Computed values

Compound & Symmetry & Case & Theory & Remark & Result \\
\hline
beta-SiC & - & Cr-on-Si substitution, 3C polytype, charge +1, spin 1/2, about D2d symmetry, nucleus: C with 4 Si at 1.88 to 1.89 Å, 3.62 Å from the atom with the most spin, mean of 4 alike & hybrid DFT (HSE06) & - & smallest-magnitude principal value of the ¹³C hyperfine tensor -0.70 MHz; ¹³C hyperfine principal value A2 (intermediate in magnitude) -1.13 MHz; ¹³C hyperfine tensor eigenvalue with the largest absolute value -1.16 MHz; core-polarization contribution to the ¹³C isotropic hyperfine coupling constant 0.43 MHz \\
HfZrO4 & Pc & Mg on Hf's site next to Si on Hf's site, polar orthorhombic phase, Hf and Zr in alternate (001) planes, charge -1, spin 1/2, about C1 symmetry, nucleus: O with 1 Hf at 2.04 Å, 1 Zr at 2.15 Å and 1 O at 2.34 Å, with the most spin & PBEsol on HSE06 geometries & this charge is never the stable one & Fermi contact hyperfine coupling a_iso of ¹⁷O -23.2 MHz; anisotropic part b of the ¹⁷O hyperfine interaction (A∥ = a_iso + 2b) -89.6 MHz; CQ(¹⁷O) -9.09 MHz; ∫(ρ↑ − ρ↓) dV over the atom's Voronoi cell 0.589 electrons \\
amorphous InGaZnO4 with 6.9 OH per nm² & - & Ta atom (in C12H29N3Ta; bonded to 3 N, and to 2 O of the surface) of the adsorbed product of the step O-H* + Ta(NtBu)(NEt2)3 → O-Ta(NtBu)(NEt2)2* + HNEt2, coverage 0.86 per nm² & HSE06 ΔSCF on r2SCAN+rVV10 geometries & not checked against measurements; one small patch, and a learned potential made the glass; the surface is metastable, as it has a lower form; the product may have lower forms; less sure for a transition metal in a compound & core-level Ta 4f7/2 binding-energy shift (relative to Ta bonded to 4 N in gaseous Ta(NtBu)(NEt2)3) 0.18 eV \\
zinc-blende GaP & - & Ta-on-Ga substitution, total magnetization (μB): 0 for q = +2, 1 for q = +1 & hybrid DFT (HSE06) & - & trap level Et − Ev (+2/+1) 0.31 eV; trap depth Ec − Et (+2/+1) 1.95 eV \\
clean Co(0001) & - & Br atom (bonded to Hf, and to Co of the surface; one of 2 alike) of intact adsorbed HfBr4, surface coverage 1.19 nm⁻² & r2SCAN+rVV10 & - & d(Br–Hf) 2.62 angstrom; adsorbate–substrate bond distance d(Br–Co) 2.63 angstrom; vertical position with respect to the top non-H surface atom prior to adsorption 2.8 angstrom \\
IrO2 & P42/mnm & P trapped at a vacancy of O, P next to 3 Ir and 1 O, including the vacancy's formation, P taken from P2 gas, removed O referred to the pure element & PBEsol on rescaled r2SCAN geometries & not checked against measurements & heat of solution without zero-point correction 1.67 eV; E_sol incl. r2SCAN ZPE 1.74 eV \\
the gas-phase protolysis VCl4 + N2H4 → V(NH2NH)Cl3 + HCl & - & - & ωB97X-D3(BJ) & - & d(V-Cl) for the reacting bond of reactant 1 2.12 angstrom; V–Cl Mayer bond order in the first reactant (reacting bond) 1.20; Hirshfeld atomic charge on vanadium in reactant 1 0.34 e; bond distance d(H–N) (reactant 2, reacting bond) 1.02 angstrom; Mayer bond order in reactant 2 of the H–N bond involved in the reaction 0.99 \\
surface reaction CH3OH_ads → CH3O_ads + H_ads on Mo(321) with 1.2 × 10¹⁴ cm⁻² of preadsorbed C6H6 & - & cell cross-section 1.67 nm^2 & r2SCAN+rVV10//rev-vdW-DF2 & not checked against measurements & ΔrE for separately adsorbed species -2.01 eV \\
dissociation of adsorbed Hf(NH2)Cl2 into adsorbed Hf(NH)Cl2 and H on the Hf/N-terminated HfN(100) surface & - & - & harmonic transition-state theory on r2SCAN+rVV10//rev-vdW-DF2 & the same calculation in rev-vdW-DF2 missed its lab check on barriers; the barrier may be too low, as DFT didn't follow the whole path & log10 kf(200 °C) in s⁻¹ 7.1; log10 kf(300 °C) in s⁻¹ 8.1; log10 kf(400 °C) in s⁻¹ 8.9; log10 of the reverse reaction rate per site in s⁻¹ at unit coverages and 300 °C 1.6 \\
amorphous Al2O3 with 7.2 OH per nm² & - & C atom (in a molecule with no bond to the surface; bonded to H, N and 2 C; one of 2 alike) of intact adsorbed SiH3(NiPr2), coverage 0.90 per nm² & PBEsol ΔSCF on r2SCAN+rVV10 geometries & its lab check passed, but had no case like this; one small patch, and a learned potential made the glass; the surface is metastable, as it has a lower form & binding energy Eb of the carbon 1s level with respect to the vacuum level of the surface without adsorbates (calibrated to one measured line) 290.90 eV \\
rutile SnO2 & P42/mnm & In on Sn's site next to interstitial H, charge +1, spin 1/2, about C1 symmetry, nucleus: Sn with 6 O at 2.01 to 2.18 Å, 2.18 Å from the atom with the most spin & DD-PBE0 on HSE06 geometries & - & ∫(ρ↑ − ρ↓) dV over the atom's Voronoi cell -0.006 electrons \\
ordered Mg0.5Zn0.5Se & P-4m2 & Si-on-Zn substitution, atomically ordered alloy & r2SCAN+rVV10 with HSE06 band edges & a further charge may be stable & upper limit of the stable charge-state range 2 e; minimum stable charge q_min 0.00 e \\
α-cristobalite SiO2(101) with 4.9 single silanols per nm² & - & surface O atom (bonded to H and Si, and to Ga of the adsorbate; level with the adsorbate-free surface's top heavy atom) beside the adsorbed product of the step O-GaEt2* → O-Ga(CH2CH2)* + C2H6 (earlier: GaEt3 binds at O-H and loses Et as C2H6), coverage 0.61 per nm² & PBEsol ΔSCF on r2SCAN+rVV10 geometries & its lab check passed, but had no case like this; the product may have lower forms & binding energy Eb of the oxygen 1s level with respect to the vacuum level of the surface without adsorbates (calibrated to one measured line) 539.60 eV; binding energy offset of the oxygen 1s photoemission peak from the substrate's own peak 1.65 eV \\
a single B adatom on Os(0001) & - & - & r2SCAN+rVV10 & not checked against measurements & E_ads (vs. isolated atom, negative = bound) -6.661 eV \\
the reaction Ni(acac)2* → Ni(CH3C(O)CHC(CH2)O)(acac)* + H* on Ni/Si-terminated NiSi(111) precovered with 1.3 acac per nm² & - & 1.54 nm² cell, acac: acetylacetonate & RPBE//rev-vdW-DF2 & - & ETS − E(gas-phase reactant) 2.21 eV \\
La2Si2O7 in the amorphous state & - & reaction Si-O + NH3 → Si-NH2 + H-O of one molecule with one Si-O bond, for cleavage of an individual 1.63 Å Si–O bond chosen for a low-lying transition state, target Si bearing 4 O, departing O shared by 1 Si and 2 La at 100° and 130° to that bond & r2SCAN on r2SCAN+rVV10 geometries & barely checked against measurements; a learned potential made the glass; other bonds change too; probably about 0.2 eV too low, to judge by coupled cluster on molecules; the search is unsure in glasses with a metal; the highest of 3 saddles; includes the molecule's move from another atom, where it may react more easily & activation energy relative to the molecule's lowest-energy state next to the bond 0.94 eV \\